DFT results

DFT-PBEsol predicts that the (110) surface of WP (space group I41md) (4.5 Å film) has a work function of 4.9 eV.